DFT results

Formula	Space group	System	Method	Remark	Result
Mn2Co4Pd	R3m	-	MACE-MPA-0 (machine-learned potential)	-	isotropic shear modulus μ (Hill approximation) 75.43 GPa; VRH-averaged elastic modulus E 191.5 GPa; second-order elastic constant C11 258.6 GPa; second-order elastic constant C12 84.19 GPa; second-order elastic constant C13 67.65 GPa; second-order elastic constant C33 290.5 GPa
Nb2W4C3N3	P3m1	-	PET-OMat-S (machine-learned potential)	-	isotropic shear modulus μ (Hill approximation) 200.5 GPa; VRH-averaged elastic modulus E 502.9 GPa; second-order elastic constant C11 619.7 GPa; second-order elastic constant C12 195.8 GPa; second-order elastic constant C13 177.3 GPa; second-order elastic constant C33 733.7 GPa
Hf3PtSe8	P-1	P-1 order	PET-OMAD-S+D3(BJ) (machine-learned potential)	-	isotropic shear modulus μ (Hill approximation) 26.98 GPa; VRH-averaged elastic modulus E 67.46 GPa; max. Γ phonon freq. (computed cell) 231.4 cm-1; total energy with respect to the C2/m-ordered phase 20.13 meV/atom; Voigt-Reuss-Hill Poisson ratio ν_VRH 0.250
Nb2Ru7Co	P3m1	-	PET-OMat-S (machine-learned potential)	-	isotropic shear modulus μ (Hill approximation) 100.7 GPa; VRH-averaged elastic modulus E 265.0 GPa; second-order elastic constant C11 397.6 GPa; second-order elastic constant C12 177.4 GPa; second-order elastic constant C13 146.6 GPa; second-order elastic constant C33 424.0 GPa
CaSiCl6	R-3	-	PET-MAD-S 1.6 (machine-learned potential)	-	isotropic shear modulus μ (Hill approximation) 17.28 GPa; VRH-averaged elastic modulus E 43.10 GPa; second-order elastic constant C11 48.85 GPa; second-order elastic constant C12 10.60 GPa; second-order elastic constant C13 20.36 GPa; second-order elastic constant C33 59.06 GPa
CoAu3	Pm-3m	on the lattice of CoPt3	PET-OMat-S (machine-learned potential)	-	isotropic shear modulus μ (Hill approximation) 45.90 GPa; VRH-averaged elastic modulus E 129.5 GPa; second-order elastic constant C11 271.5 GPa; second-order elastic constant C12 227.1 GPa; second-order elastic constant C44 74.35 GPa; Voigt-Reuss-Hill Poisson ratio ν_VRH 0.411
PbGeAs2	Fdd2	-	PET-OMat-S (machine-learned potential)	doubtful: it relaxed to a cell whose proportions differ from the given one's by over 8%	isotropic shear modulus μ (Hill approximation) 19.64 GPa; VRH-averaged elastic modulus E 50.36 GPa; Voigt-Reuss-Hill Poisson ratio ν_VRH 0.282; longitudinal sound speed in the polycrystalline material 3.141 km/s; polycrystalline transverse sound velocity 1.731 km/s; Debye temperature from elastic constants 190.9 K
CeIrGa3	I4mm	-	SevenNet-0 (machine-learned potential)	doubtful: it relaxed to a cell whose proportions differ from the given one's by over 8%	isotropic shear modulus μ (Hill approximation) 20.36 GPa; VRH-averaged elastic modulus E 56.92 GPa; second-order elastic constant C11 118.9 GPa; second-order elastic constant C12 64.16 GPa; second-order elastic constant C13 86.09 GPa; second-order elastic constant C33 136.1 GPa
AgTeO3	P2_1/m	-	PBEsol	-	isotropic shear modulus μ (Hill approximation) 34.74 GPa; VRH-averaged elastic modulus E 90.93 GPa; Voigt-Reuss-Hill Poisson ratio ν_VRH 0.309; longitudinal sound speed in the polycrystalline material 4.256 km/s; polycrystalline transverse sound velocity 2.239 km/s; Debye temperature from elastic constants 312.4 K
CoPd2PtS6	R-3	-	MACE-MPA-0 (machine-learned potential)	-	isotropic shear modulus μ (Hill approximation) 12.89 GPa; VRH-averaged elastic modulus E 36.70 GPa; second-order elastic constant C11 135.7 GPa; second-order elastic constant C12 78.29 GPa; second-order elastic constant C13 58.22 GPa; second-order elastic constant C33 89.02 GPa
LiPtPd2	P4/mmm	on the lattice of MgPtPd2	PET-OMat-S (machine-learned potential)	-	isotropic shear modulus μ (Hill approximation) 30.97 GPa; VRH-averaged elastic modulus E 83.96 GPa; second-order elastic constant C11 118.3 GPa; second-order elastic constant C12 71.74 GPa; second-order elastic constant C13 95.77 GPa; second-order elastic constant C33 126.4 GPa
Mg2Cd3Te5	I-4m2	-	CHGNet 0.3.0 (machine-learned potential)	-	isotropic shear modulus μ (Hill approximation) 3.60 GPa; VRH-averaged elastic modulus E 10.45 GPa; second-order elastic constant C11 42.31 GPa; second-order elastic constant C12 32.48 GPa; second-order elastic constant C13 35.07 GPa; second-order elastic constant C33 40.54 GPa
GdPdSn	P-62m	on the lattice of GdPdAl	MACE-MPA-0 (machine-learned potential)	-	isotropic shear modulus μ (Hill approximation) 44.57 GPa; VRH-averaged elastic modulus E 120.2 GPa; second-order elastic constant C11 186.4 GPa; second-order elastic constant C12 96.95 GPa; second-order elastic constant C13 114.6 GPa; second-order elastic constant C33 162.2 GPa
MgYRh2Sn2	P-3m1	on the lattice of MgYRh2Ge2	MACE-MPA-0 (machine-learned potential)	-	isotropic shear modulus μ (Hill approximation) 53.87 GPa; VRH-averaged elastic modulus E 146.3 GPa; second-order elastic constant C11 275.4 GPa; second-order elastic constant C12 138.8 GPa; second-order elastic constant C13 138.2 GPa; second-order elastic constant C33 193.1 GPa
Sc2OS2	P4/nmm	-	HSE06+D3(BJ)	-	isotropic shear modulus μ (Hill approximation) 29.82 GPa; VRH-averaged elastic modulus E 81.60 GPa; second-order elastic constant C11 211.2 GPa; second-order elastic constant C12 66.83 GPa; second-order elastic constant C13 53.25 GPa; second-order elastic constant C33 168.5 GPa
Mo3Mg	Pm-3n	-	PET-OMat-S (machine-learned potential)	-	isotropic shear modulus μ (Hill approximation) 24.64 GPa; VRH-averaged elastic modulus E 70.54 GPa; second-order elastic constant C11 197.3 GPa; second-order elastic constant C12 158.6 GPa; second-order elastic constant C44 28.96 GPa; Voigt-Reuss-Hill Poisson ratio ν_VRH 0.431